Calculated properties

Compound; Symmetry; Case; Functional; Remark; Result
c-BN; -; P(B) defect, 1 × 10²⁰ cm⁻³ defects in the +1 charge state, 1 unpaired electron each, excluding scattering by free carriers; HSE06 (partly with r2SCAN force constants) + T-matrix and Boltzmann transport; "the same calculation in r2SCAN missed its lab check on dopants that give free carriers; the defect's scattering is probably a little low; leaves out scattering by the defect's spin or reorientation"; "lattice thermal conductivity κL at room temperature for a boundary mean free path of 20 nm 57.8 W m⁻¹ K⁻¹; lattice thermal conductivity κL at room temperature for a boundary mean free path of 100 nm 145 W m⁻¹ K⁻¹; lattice thermal conductivity κL at room temperature for a boundary mean free path of 1000 nm 294 W m⁻¹ K⁻¹"
4H-SiC; -; Pd(C) defect, 4H structure, h site of the C sublattice, defect charge +2, scattering by free carriers omitted, mean over directions; PBEsol (partly with r2SCAN force constants) + T-matrix and Boltzmann transport; "the same calculation in r2SCAN missed its lab check on dopants that give free carriers; the defect's scattering is probably a little low; from a small supercell, whose images affect the defect strongly"; "lattice contribution to the thermal conductivity at room temperature with 1 × 10¹⁷ defects per cm³ 423 W m⁻¹ K⁻¹; phononic thermal conductivity at room temperature with 1 × 10¹⁸ defects per cubic centimeter 406 W m⁻¹ K⁻¹; phonon contribution to the thermal conductivity at room temperature with 1 × 10¹⁹ defects per cm³ 330 W m⁻¹ K⁻¹; lattice thermal conductivity at room temperature for a defect concentration of 1 × 10²⁰ cm⁻³ 149 W m⁻¹ K⁻¹"
zinc-blende GaAs; F-43m; interstitial H, charge -1, no free-carrier scattering, 1e20 defects/cm³; PBEsol (partly with r2SCAN force constants) + T-matrix and Boltzmann transport; "the same calculation in r2SCAN missed its lab check on dopants that give free carriers; the defect's scattering is probably a little low; from a small supercell, whose images affect the defect strongly"; κL (300 K, massless defect, IFC perturbation only) 20.0 W m⁻¹ K⁻¹
MgO; Fm-3m; Na(Mg) defect, charge -1, defect conc. 1E20 cm-3, w/o free-carrier scattering; r2SCAN + T-matrix and Boltzmann transport; "this method missed its lab check on dopants that give free carriers; the defect's scattering is probably a little low"; lattice thermal conductivity κL at room temperature including only the force-constant perturbation of the defect 49.9 W m⁻¹ K⁻¹
zinc-blende BP; F-43m; interstitial As, charge -1, no free-carrier scattering, 1e20 defects/cm³; HSE06 (partly with r2SCAN force constants) + T-matrix and Boltzmann transport; "the same calculation in r2SCAN missed its lab check on dopants that give free carriers; from a small supercell, whose images affect the defect strongly"; "lattice thermal conductivity κL at room temperature for a boundary mean free path of 20 nm 24.9 W m⁻¹ K⁻¹; lattice thermal conductivity κL at room temperature for a boundary mean free path of 100 nm 49.3 W m⁻¹ K⁻¹; lattice thermal conductivity κL at room temperature for a boundary mean free path of 1000 nm 75.6 W m⁻¹ K⁻¹"
beta-Ga2O3; C2/m; Zr on Ga's site, octahedral Ga site, charge +1, no free-carrier scattering, 1e20 defects/cm³, averaged over directions; PBEsol (partly with r2SCAN force constants) + T-matrix and Boltzmann transport; the same calculation in r2SCAN missed its lab check on dopants that give free carriers; lattice thermal conductivity at room temperature with defect scattering from the mass difference only 16.8 W m⁻¹ K⁻¹
zinc-blende GaP; F-43m; Mg(i) defect, charge +2, defect conc. 1E20 cm-3, w/o free-carrier scattering; r2SCAN + T-matrix and Boltzmann transport; "this method missed its lab check on dopants that give free carriers; the defect's scattering is probably a little low"; "lattice thermal conductivity κL at room temperature for a boundary mean free path of 20 nm 6.07 W m⁻¹ K⁻¹; lattice thermal conductivity κL at room temperature for a boundary mean free path of 100 nm 13.7 W m⁻¹ K⁻¹; lattice thermal conductivity κL at room temperature for a boundary mean free path of 1000 nm 32.2 W m⁻¹ K⁻¹"
diamond cubic Si; Fd-3m; Tl on Si's site, charge -1, no free-carrier scattering; PBEsol (partly with r2SCAN force constants) + T-matrix and Boltzmann transport; the same calculation in r2SCAN missed its lab check on dopants that give free carriers; "lattice contribution to the thermal conductivity at room temperature with 1 × 10¹⁷ defects per cm³ 129 W m⁻¹ K⁻¹; phononic thermal conductivity at room temperature with 1 × 10¹⁸ defects per cubic centimeter 120 W m⁻¹ K⁻¹; phonon contribution to the thermal conductivity at room temperature with 1 × 10¹⁹ defects per cm³ 96.9 W m⁻¹ K⁻¹; lattice thermal conductivity at room temperature for a defect concentration of 1 × 10²⁰ cm⁻³ 50.1 W m⁻¹ K⁻¹"
C; Fd-3m; Li(i) defect, charge state +1, free-carrier scattering neglected; HSE06 (partly with r2SCAN force constants) + T-matrix and Boltzmann transport; "the same calculation in r2SCAN missed its lab check on dopants that give free carriers; from a small supercell, whose images affect the defect strongly"; "lattice contribution to the thermal conductivity at room temperature with 1 × 10¹⁷ defects per cm³ 2610 W m⁻¹ K⁻¹; phononic thermal conductivity at room temperature with 1 × 10¹⁸ defects per cubic centimeter 2580 W m⁻¹ K⁻¹; phonon contribution to the thermal conductivity at room temperature with 1 × 10¹⁹ defects per cm³ 2320 W m⁻¹ K⁻¹; lattice thermal conductivity at room temperature for a defect concentration of 1 × 10²⁰ cm⁻³ 1520 W m⁻¹ K⁻¹; phonon heat conductivity for 1 × 10²¹ defects per cubic centimeter at room temperature 778 W m⁻¹ K⁻¹"
wurtzite AlN; P63mc; Mo on Al's site, charge +1, 2 unpaired electrons, no free-carrier scattering, 1e20 defects/cm³, averaged over directions; HSE06 (partly with r2SCAN force constants) + T-matrix and Boltzmann transport; "the same calculation in r2SCAN missed its lab check on dopants that give free carriers; the defect's scattering is probably a little low; leaves out scattering by the defect's spin or reorientation"; "lattice thermal conductivity κL at room temperature for a boundary mean free path of 20 nm 28.9 W m⁻¹ K⁻¹; lattice thermal conductivity κL at room temperature for a boundary mean free path of 100 nm 58.3 W m⁻¹ K⁻¹; lattice thermal conductivity κL at room temperature for a boundary mean free path of 1000 nm 88.2 W m⁻¹ K⁻¹"
rutile SnO2; P42/mnm; H on O's site, charge +1, no free-carrier scattering, 1e20 defects/cm³, averaged over directions; PBEsol (partly with r2SCAN force constants) + T-matrix and Boltzmann transport; "the same calculation in r2SCAN missed its lab check on dopants that give free carriers; the defect's scattering is probably a little low; rough, as a distortion around the defect is nearly unstable"; "lattice thermal conductivity κL at room temperature for a boundary mean free path of 20 nm 9.40 W m⁻¹ K⁻¹; lattice thermal conductivity κL at room temperature for a boundary mean free path of 100 nm 15.5 W m⁻¹ K⁻¹; lattice thermal conductivity κL at room temperature for a boundary mean free path of 1000 nm 21.5 W m⁻¹ K⁻¹"
zinc-blende GeSi; F-43m; Sn(Si) defect, ordered host, 1×10²⁰ defects per cm³ in charge state 0; HSE06 (partly with r2SCAN force constants) + T-matrix and Boltzmann transport; "the same calculation in r2SCAN missed its lab check; the real, disordered material conducts heat much less well"; "lattice thermal conductivity at room temperature with defect scattering from the mass difference only 61.5 W m⁻¹ K⁻¹; lattice thermal conductivity κL at room temperature including only the force-constant perturbation of the defect 107 W m⁻¹ K⁻¹"
alpha-Al2O3; R-3c; Ce(Al) defect, q = +1, w/o free-carrier scattering, directional avg.; r2SCAN + T-matrix and Boltzmann transport; "this method missed its lab check on dopants that give free carriers; the defect's scattering is probably a little low; may not be converged in the phonon mesh"; "lattice contribution to the thermal conductivity at room temperature with 1 × 10¹⁷ defects per cm³ 39.5 W m⁻¹ K⁻¹; phononic thermal conductivity at room temperature with 1 × 10¹⁸ defects per cubic centimeter 39.0 W m⁻¹ K⁻¹; phonon contribution to the thermal conductivity at room temperature with 1 × 10¹⁹ defects per cm³ 36.3 W m⁻¹ K⁻¹; lattice thermal conductivity at room temperature for a defect concentration of 1 × 10²⁰ cm⁻³ 25.8 W m⁻¹ K⁻¹; phonon heat conductivity for 1 × 10²¹ defects per cubic centimeter at room temperature 10.7 W m⁻¹ K⁻¹"
w-InN; -; Al(In) defect, neutral charge state, isotropic average; PBEsol (partly with r2SCAN force constants) + T-matrix and Boltzmann transport; "the same calculation in r2SCAN missed its lab check; the host's gap nearly or wholly closes in this functional"; "lattice contribution to the thermal conductivity at room temperature with 1 × 10¹⁷ defects per cm³ 112 W m⁻¹ K⁻¹; phononic thermal conductivity at room temperature with 1 × 10¹⁸ defects per cubic centimeter 110 W m⁻¹ K⁻¹; phonon contribution to the thermal conductivity at room temperature with 1 × 10¹⁹ defects per cm³ 98.8 W m⁻¹ K⁻¹; lattice thermal conductivity at room temperature for a defect concentration of 1 × 10²⁰ cm⁻³ 63.2 W m⁻¹ K⁻¹; phonon heat conductivity for 1 × 10²¹ defects per cubic centimeter at room temperature 24.7 W m⁻¹ K⁻¹"
monoclinic HfO2; P21/c; Na on Hf's site, charge -3, no free-carrier scattering, 1e20 defects/cm³, averaged over directions; PBEsol (partly with r2SCAN force constants) + T-matrix and Boltzmann transport; "the same calculation in r2SCAN missed its lab check on dopants that give free carriers; the defect's scattering is probably a little low; the host's anharmonic force constants fit less well than usual"; "lattice thermal conductivity κL at room temperature for a boundary mean free path of 20 nm 4.46 W m⁻¹ K⁻¹; lattice thermal conductivity κL at room temperature for a boundary mean free path of 100 nm 6.60 W m⁻¹ K⁻¹; lattice thermal conductivity κL at room temperature for a boundary mean free path of 1000 nm 9.07 W m⁻¹ K⁻¹"
cubic BAs; -; N(As) defect, neutral point defects, number density 1·10²⁰ cm⁻³; HSE06 (partly with r2SCAN force constants) + T-matrix and Boltzmann transport; the same calculation in r2SCAN missed its lab check; "lattice thermal conductivity at room temperature with defect scattering from the mass difference only 244 W m⁻¹ K⁻¹; lattice thermal conductivity κL at room temperature including only the force-constant perturbation of the defect 314 W m⁻¹ K⁻¹"
zinc-blende GaSb; F-43m; B on Sb's site, charge -2, no free-carrier scattering, 1e20 defects/cm³; HSE06 (partly with r2SCAN force constants) + T-matrix and Boltzmann transport; the same calculation in r2SCAN missed its lab check on dopants that give free carriers; lattice thermal conductivity at room temperature with defect scattering from the mass difference only 29.5 W m⁻¹ K⁻¹
wurtzite GaN; -; Mn(Ga) defect, neutral charge state, spin moment 4 μB, defect density 1×10²⁰ cm⁻³, orientationally averaged; HSE06 (partly with r2SCAN force constants) + T-matrix and Boltzmann transport; "the same calculation in r2SCAN missed its lab check; leaves out scattering by the defect's spin or reorientation; from a small supercell, whose images affect the defect strongly"; "lattice thermal conductivity at room temperature with defect scattering from the mass difference only 220 W m⁻¹ K⁻¹; lattice thermal conductivity κL at room temperature including only the force-constant perturbation of the defect 95.6 W m⁻¹ K⁻¹"
cubic AlP; -; Sb(P) defect, neutral charge state; r2SCAN + T-matrix and Boltzmann transport; this method missed its lab check; "lattice contribution to the thermal conductivity at room temperature with 1 × 10¹⁷ defects per cm³ 105 W m⁻¹ K⁻¹; phononic thermal conductivity at room temperature with 1 × 10¹⁸ defects per cubic centimeter 101 W m⁻¹ K⁻¹; phonon contribution to the thermal conductivity at room temperature with 1 × 10¹⁹ defects per cm³ 83.3 W m⁻¹ K⁻¹; lattice thermal conductivity at room temperature for a defect concentration of 1 × 10²⁰ cm⁻³ 45.2 W m⁻¹ K⁻¹; phonon heat conductivity for 1 × 10²¹ defects per cubic centimeter at room temperature 15.2 W m⁻¹ K⁻¹"
wurtzite ZnO; -; In(Zn) defect, q = +1, defect density 1×10²⁰ cm⁻³, without phonon-carrier scattering, orientational average; PBEsol (partly with r2SCAN force constants) + T-matrix and Boltzmann transport; "the same calculation in r2SCAN missed its lab check on dopants that give free carriers; the defect's scattering is probably a little low"; lattice thermal conductivity κL at room temperature including only the force-constant perturbation of the defect 41.6 W m⁻¹ K⁻¹
ZB InAs; -; Mg(In) defect, charge -1, defect conc. 1E20 cm-3, w/o free-carrier scattering; HSE06 (partly with r2SCAN force constants) + T-matrix and Boltzmann transport; "the same calculation in r2SCAN missed its lab check on dopants that give free carriers; the defect's scattering is probably a little low; the change in the bonds probably reaches beyond the atoms calculated"; "lattice thermal conductivity κL at room temperature for a boundary mean free path of 20 nm 3.02 W m⁻¹ K⁻¹; lattice thermal conductivity κL at room temperature for a boundary mean free path of 100 nm 6.36 W m⁻¹ K⁻¹; lattice thermal conductivity κL at room temperature for a boundary mean free path of 1000 nm 12.8 W m⁻¹ K⁻¹"
c-In2O3; -; Sn(In) defect, S6 site of the In sublattice, net charge +1, 1x10^20 defects per cm^3, ignoring scattering by free electrons and holes; HSE06 (partly with r2SCAN force constants) + T-matrix and Boltzmann transport; "the same calculation in r2SCAN missed its lab check on dopants that give free carriers; the defect's scattering is probably a little low"; lattice thermal conductivity κL at room temperature including only the force-constant perturbation of the defect 12.6 W m⁻¹ K⁻¹
GaInZnO4; R3m; Cr(In) defect, ordered supercell, charge state 0, 3 unpaired spins, 1E+20 defects/cc, isotropic average; HSE06 (partly with r2SCAN force constants) + T-matrix and Boltzmann transport; "the same calculation in r2SCAN missed its lab check; leaves out scattering by the defect's spin or reorientation; the real, disordered material conducts heat much less well"; "lattice thermal conductivity κL at room temperature for a boundary mean free path of 20 nm 5.55 W m⁻¹ K⁻¹; lattice thermal conductivity κL at room temperature for a boundary mean free path of 100 nm 9.95 W m⁻¹ K⁻¹; lattice thermal conductivity κL at room temperature for a boundary mean free path of 1000 nm 17.0 W m⁻¹ K⁻¹"
zinc-blende InP; F-43m; interstitial F, charge -1, no free-carrier scattering, 1e20 defects/cm³; HSE06 (partly with r2SCAN force constants) + T-matrix and Boltzmann transport; "the same calculation in r2SCAN missed its lab check on dopants that give free carriers; the defect's scattering is probably a little low"; "lattice thermal conductivity κL at room temperature for a boundary mean free path of 20 nm 4.35 W m⁻¹ K⁻¹; lattice thermal conductivity κL at room temperature for a boundary mean free path of 100 nm 10.5 W m⁻¹ K⁻¹; lattice thermal conductivity κL at room temperature for a boundary mean free path of 1000 nm 23.3 W m⁻¹ K⁻¹"